First-principles data

| formula | symmetry | case | functional | remark | substitution energy [eV] |
|---|---|---|---|---|---|
| tetragonal Ti2MoPd | P4/mmm | W-on-Mo substitution (W_Mo), sublattice concentration 1/8 | PBEsol | - | 0.29 |
| AlB2-type yttrium disilicide | - | In-on-Y substitution (In_Y), sublattice concentration 1/8 | PBEsol | - | 3.56 |
| Co2HfSi2 | I4/mmm | Re substituting for Si, 1 in 10 | r²SCAN | - | 3.46 |
| EuBi2O4Cl | P4/mmm | Se substituting for Cl, 1 in 4 | PET-OMat-S (machine-learned potential) | - | 2.62 |
| tetragonal strontium orthostannate | P4_2/ncm | Pb-on-Sr substitution (Pb_Sr), sublattice concentration 1/8 | MACE-MPA-0 (machine-learned potential) | - | 3.78 |
| orthorhombic CsGaP | Immm | Ge-on-P substitution (Ge_P), sublattice concentration 1/10 | HSE06 | doubtful: it includes the strain energy of another functional's geometry | 1.60 |
| rhombohedral Ca2LaRuO6 | R-3 | Re-on-Ru substitution (Re_Ru), sublattice concentration 1/4 | PBEsol | doubtful: two programs disagree under PBEsol | -2.20 |
| tetragonal BaPt4B4 | I4/m | Al-on-B substitution (Al_B), sublattice concentration 1/12 | rev-vdW-DF2 | doubtful: it includes the strain energy of another functional's geometry | -0.57 |